Computed values

Al(EtCp)(CH3)2 adsorbed on Al-terminated Ni2Al3(10-11) by detailed balance with unit sticking on rev-vdW-DF2 (remark: this method missed its lab check on binding energies; an adsorbate's ring lies on the surface, and has nearly left its metal) -> log10(kd/s⁻¹) for desorption at 200 °C -2.3, log10(kd/s⁻¹) for desorption at 300 °C 1.4, log10(kd/s⁻¹) for desorption at 400 °C 4.0
Ru(CO)₄ on the mixed aluminum/ruthenium-terminated RuAl (110) surface by detailed balance with unit sticking on optB88-vdW//rev-vdW-DF2 (remark: the same calculation in rev-vdW-DF2 missed its lab check on binding energies; a bond is so stretched that an adsorbate may be little more than its pieces; a ligand is bound by another atom than usual) -> log10(kd/s⁻¹) for desorption at 200 °C -32.3, log10(kd/s⁻¹) for desorption at 300 °C -23.1, log10(kd/s⁻¹) for desorption at 400 °C -16.6
Al(N(CH3)2)3 adsorbed on Al/Cu-terminated η2-CuAl(001) (axes b < c < a) by detailed balance with unit sticking on rev-vdW-DF2 (remark: this method missed its lab check on binding energies) -> log10(kd/s⁻¹) for desorption at 200 °C -12.4, log10(kd/s⁻¹) for desorption at 300 °C -6.9, log10(kd/s⁻¹) for desorption at 400 °C -3.1